Computed values

4H-silicon carbide, B replacing C next to S replacing C, 4H polytype, charge -1, on the C site with 4 Si at 1.88 to 1.90 Å and the C site with 4 Si at 1.89 Å, atom: Si with 2 C at 1.85 to 1.86 Å, 1 B at 1.87 Å and 1 S at 2.18 Å, 1.9 Å from the defect
functional: PBEsol ΔSCF on r2SCAN geometries
remark: such values missed their lab check; the frozen core may make Si's shifts 10 to 20% too large
Si 2p XPS chemical shift vs. the equivalent site in the defect-free crystal: -0.57 eV
Si 2p core-level binding energy shift relative to the average over Si sites in the perfect crystal: -0.55 eV

SiO2/Si0.75Ge0.25(110) stack with the Si0.75Ge0.25 coherently strained to silicon, Si atom (bonded to 4 O at 1.59 to 1.63 Å; 3.4 Å from the defect's centre; 2.5 Å into the amorphous SiO2 from the interface) at interstitial H (charge -1; 0.1 Å into the Si0.75Ge0.25 from the interface) in a stack
functional: HSE06 ΔSCF
remark: atoms' shifts narrowly missed their lab check; one small model of the interface; the frozen core made Si's shifts 12% too large in test molecules
Si 2p chemical shift relative to the same atom in the absence of the defect: -0.76 eV

fully strained Si0.5Ge0.5 on Si(001), Si atom (bonded to 4 Si at 2.34 to 2.36 Å; 3.9 Å from the defect's centre; 3.4 Å into the Si from the interface) at a Si vacancy (charge 0; 3.4 Å into the Si from the interface) in a stack
functional: r2SCAN ΔSCF on HSE06 geometries
remark: atoms' shifts narrowly missed their lab check; one small model of the interface; the frozen core made Si's shifts 12% too large in test molecules
Si 2p chemical shift relative to the same atom in the absence of the defect: -0.17 eV

Si3N4/Al0.25Ga0.75N structure with polar interfaces, Si atom (bonded to 3 N at 1.76 to 1.86 Å and 1 Si at 2.48 Å; 1.8 Å from the defect's centre; 4.7 Å into the amorphous Si3N4 from the interface at the metal face (0001) of Al0.25Ga0.75N) at an N vacancy (charge -1; 5.3 Å into the amorphous Si3N4 from the interface at the N face (000-1) of Al0.25Ga0.75N) in a stack
functional: HSE06 ΔSCF
remark: atoms' shifts narrowly missed their lab check; one small model of the interface; the frozen core made Si's shifts 12% too large in test molecules
Si 2p binding energy shift relative to the average inside the defect-free amorphous Si3N4: -1.89 eV

HfO2 capping SiO2 on Si(001) (model 2), Si atom (bonded to 1 F at 1.59 Å, 1 O at 1.63 Å and 2 Si at 2.32 to 2.33 Å; bonded to the added F; 0.6 Å into the Si from the Si/SiO2 interface at the channel's lower face) at a Si dangling bond (backed by two Si and one O) with added F (charge 0; at the Si/SiO2 interface at the channel's lower face) in a stack
functional: r2SCAN ΔSCF on HSE06 geometries
remark: atoms' shifts narrowly missed their lab check; one small model of the interface; the frozen core made Si's shifts 12% too large in test molecules
Si 2p chemical shift relative to the same atom in the absence of the defect: 0.82 eV

SiO2/4H-SiC(11-20), Si atom (bonded to 2 O at 1.62 to 1.84 Å and 2 C at 1.85 to 1.87 Å; 1.9 Å from the defect's centre; 0.7 Å into the 4H-SiC from the interface) at a C vacancy (charge +2; 0.8 Å into the 4H-SiC from the interface) in a stack
functional: r2SCAN ΔSCF on HSE06 geometries
remark: atoms' shifts narrowly missed their lab check; one small model of the interface; atoms move off their sites; the frozen core made Si's shifts 12% too large in test molecules
Si 2p chemical shift relative to the same atom in the absence of the defect: 2.18 eV

SiO2/Si(001) (model 3), Si atom (bonded to 2 O at 1.62 to 1.65 Å and 2 Si at 2.31 to 2.32 Å; bonded to the added O; 2.5 Å into the Si from the interface) at a regular Si-Si bond with added O (charge 0; 1.5 Å into the Si from the interface) in a stack
functional: PBEsol ΔSCF on HSE06 geometries
remark: atoms' shifts narrowly missed their lab check; one small model of the interface; the frozen core made Si's shifts 12% too large in test molecules
Si 2p chemical shift relative to the same atom in the absence of the defect: 0.87 eV
contribution of initial-state effects to the silicon 2p XPS shift compared with the same atom without the defect: 0.57 eV
Si 2p ΔBE, final-state part (with defect minus without, same atom): 0.30 eV

Si4O5N2 on Si(001), Si atom (bonded to 1 F at 1.58 Å, 2 O at 1.64 to 1.66 Å and 1 N at 1.76 Å; bonded to the added F; 2.4 Å into the amorphous Si4O5N2 from the interface) at an O vacancy with added F (charge -1; 2.1 Å into the amorphous Si4O5N2 from the interface) in a stack
functional: PBEsol ΔSCF on HSE06 geometries
remark: atoms' shifts narrowly missed their lab check; one small model of the interface; the frozen core made Si's shifts 12% too large in test molecules
Si 2p chemical shift relative to the same atom in the absence of the defect: -0.12 eV
contribution of initial-state effects to the silicon 2p XPS shift compared with the same atom without the defect: -0.09 eV
Si 2p ΔBE, final-state part (with defect minus without, same atom): -0.03 eV

o-HfO2(100) on a-SiO2, Si atom (bonded to 4 O at 1.60 to 1.67 Å; 2.3 Å from the defect's centre; 1.7 Å into the amorphous SiO2 from the interface) at interstitial H (charge +1; 1.4 Å into the amorphous SiO2 from the interface) in a stack
functional: PBEsol ΔSCF on HSE06 geometries
remark: atoms' shifts narrowly missed their lab check; one small model of the interface; the frozen core made Si's shifts 12% too large in test molecules
Si 2p chemical shift relative to the same atom in the absence of the defect: 1.20 eV
contribution of initial-state effects to the silicon 2p XPS shift compared with the same atom without the defect: 1.13 eV
Si 2p ΔBE, final-state part (with defect minus without, same atom): 0.07 eV

SiO2 on Si3N4, Si atom (bonded to 3 N at 1.72 to 1.75 Å and 1 Se at 2.29 Å; bonded to the added Se; 6.0 Å into the amorphous Si3N4 from the other interface) at an N dangling bond (backed by two Si) with Se in place of the N (charge +1; spin moment 1 μB; 5.5 Å into the amorphous Si3N4 from the interface) in a stack
functional: HSE06 ΔSCF
remark: atoms' shifts narrowly missed their lab check; one small model of the interface; the mean of any spin-split line; the frozen core made Si's shifts 12% too large in test molecules
Si 2p binding energy shift relative to the average inside the defect-free amorphous Si3N4: 0.96 eV

HfO2/SiO2 on Si0.75Ge0.25(001) strained to Si, Si atom (bonded to 1 H at 1.48 Å, 2 Si at 2.35 Å and 1 Ge at 2.39 Å; bonded to the added H; 1.5 Å into the Si0.75Ge0.25 from the Si0.75Ge0.25/SiO2 interface at the channel's upper face) at a Si vacancy with added 2 H (charge 0; 2.5 Å into the Si0.75Ge0.25 from the Si0.75Ge0.25/SiO2 interface at the channel's upper face) in a stack
functional: PBEsol ΔSCF on HSE06 geometries
remark: atoms' shifts narrowly missed their lab check; one small model of the interface; the alloy is an ordered stand-in; the frozen core made Si's shifts 12% too large in test molecules
Si 2p chemical shift relative to the same atom in the absence of the defect: -0.18 eV
contribution of initial-state effects to the silicon 2p XPS shift compared with the same atom without the defect: -0.35 eV
Si 2p ΔBE, final-state part (with defect minus without, same atom): 0.17 eV